[harmonic transition-state theory on RPBE//rev-vdW-DF2] reaction AlH(EtCp)* → AlH* + (EtCp)* on Al/Co-terminated CoAl(110) (remark: an adsorbate's ring lies on the surface, and has nearly left its metal; may include the slab's own magnetism; no saddle, and the path may rise further): log₁₀ of the forward rate constant kf (s⁻¹) at 200 °C = 6.9, log₁₀ of the forward rate constant kf (s⁻¹) at 300 °C = 8.1, log₁₀ of the forward rate constant kf (s⁻¹) at 400 °C = 8.9
[PBEsol ΔSCF on r²SCAN geometries] wurtzite GaN [P63mc], As on N's site next to Ca on Ga's site, charge +3, atom: Ca with 6 N at 2.21 to 2.49 Å, 4 Ga at 2.47 to 2.82 Å and 1 As at 2.62 Å, part of the defect (remark: such values missed their lab check, which had only other elements): Ca 2p binding energy minus that of calcium substituting for gallium in charge state -1 = 1.67 eV
[HSE06] F-decorated V_O near the interface between amorphous Al₂O₃ and the (2̄01) face of β-Ga₂O₃, 1.4 Å deep in a-Al₂O₃, measured from interface 1 (remark: one site in one model; a lower structure may be missing; not checked against measurements): binding energy (positive if bound) relative to a free F atom (Fermi level at the VBM of β-Ga2O3) = 3.31 eV, binding energy (positive if bound) relative to a free F atom (Fermi level at mid-gap of β-Ga2O3) = 5.40 eV
[r²SCAN] single interstitial Pt atom in a-Ru₇₀Ta₃₀, relaxation started from the biggest holes in the network, averaged over sites (remark: a learned potential made the glass): Bader charge of Pt at the saddle point of the lowest-barrier hop = -1.04 e, Pt Bader volume in the transition state for the lowest-barrier migration hop = 18.9 Å³, atomic magnetic moment of Pt at the saddle of the minimum-barrier hop = 0 μB, nearest-neighbor distance of Pt at the saddle point of the lowest-barrier hop = 2.52 Å
[RPBE] Mo substitutional for W at the C11b WSi₂ (211) twin boundary, Γ = 1/0.85 atoms/nm² (remark: not checked against measurements): energy change on moving the solute from a substitutional site in bulk WSi₂ to the most stable segregation site = -0.03 eV
[HSE06] wurtzite ZnO [No. 186], Cu–N defect pair (Cu_Zn–N_O), lowest formation energy configuration for each q (remark: not checked against measurements): variation in defect formation energy with Fermi level at the top of the valence band, charge state -1, isotropic volume change of -1.5% = 4 meV, variation in defect formation energy with Fermi level at the top of the valence band, charge state -1, isotropic volume change of +1.5% = -7 meV, E_form(ε_biax = -2%) − E_form(ε_biax = 0), (001) plane, q = -1, EF = EV = 38 meV, E_form(ε_biax = +2%) − E_form(ε_biax = 0), (001) plane, q = -1, EF = EV = -44 meV, E_form(ε = -1%) − E_form(ε = 0), uniaxial σ ∥ [100], q = -1, EF = EV, lowest-energy orientation = -12 meV, E_form(ε = +1%) − E_form(ε = 0), uniaxial σ ∥ [100], q = -1, EF = EV, lowest-energy orientation = -23 meV
[harmonic transition-state theory on optB88-vdW//rev-vdW-DF2] reaction Mo(PhEt)2* → Mo(cyclo[C(CHCH3)CHCHCHCHCH])(PhEt)* + H* on Mo(321) precovered with 0.6 PhEt per nm², 1.67 nm² cell, PhEt: ethylbenzene (remark: the same calculation in rev-vdW-DF2 missed its lab check on clean surfaces' barriers; an adsorbate's ring lies on the surface, and has nearly left its metal; may be too fast, as any rise to the separated fragments isn't counted): log₁₀ of the forward rate constant kf (s⁻¹) at 200 °C = 6.9, log₁₀ of the forward rate constant kf (s⁻¹) at 300 °C = 7.9, log₁₀ of the forward rate constant kf (s⁻¹) at 400 °C = 8.6
[r²SCAN+rVV10] diamond(111) surface, elsewhere covered by H, reaction SiH3* → SiH2* + H* (decomposition of an adsorbed fragment; the group's H moves to a surface C atom that is two bonds from its site) at two neighbouring top atoms (C-SiH3 and bare C), cell area 0.88 nm² (remark: its k-points omit Γ, so the gap may be too wide): highest occupied level of the slab relative to the vacuum level before the reaction = -4.31 eV, lowest unoccupied orbital energy of the unreacted slab on the vacuum scale = -2.05 eV
[PBEsol] cation-codoped polar orthorhombic HfO₂ containing Ba (6.25% of cation sites) and Ta (12.5% of cation sites), at zero stress, single quasirandom Hf₂₆Ta₄Ba₂O₆₄ supercell without domain walls, tensor axes: 1 long axis, 3 along P (P = 0 in fluorite) (remark: not checked against measurements): piezoelectric constant e33 = -1.43 C/m², piezoelectric constant e31 = -2.13 C/m², piezoelectric constant e32 = -1.95 C/m², piezoelectric constant e15 = -0.33 C/m², piezoelectric constant e24 = 0.55 C/m²
[DD-PBE0] H interstitial in amorphous In-Si-Zn-O (In:Si:Zn = 3:1:2), 145-atom supercell, sample 5 (remark: a learned potential made the glass; the activation energy is too high, to judge by measurements on In-Ga-Zn oxides): percolation threshold energy for long-range hopping above the most stable site, charge state +1 = 1.32 eV
[r²SCAN-D4//ωB97X-D3(BJ)] pre-reactive complex of the abstraction TaI₅ + GeH₃ → TaI₄ + GeH₃I in the gas phase, spin-1/2 state (remark: not checked against measurements; strong spin-orbit coupling is left out): ΔH_298 with respect to the isolated reactants = -20.1 kJ/mol
[HISS] O vacancy in the vicinity of the a-SiO₂/a-HfO₂ interface (model no. 2), 1.0 Å into the amorphous HfO2 from interface 1, total charge 0, reaction: the O vacancy + H2 → 2 H on its cations (remark: one path at one site in one model; the H2 is bound to the site; not checked against measurements): activation energy of the forward reaction = 0.12 eV, barrier height for the reverse reaction = 1.46 eV, reaction energy (negative = exothermic) = -1.34 eV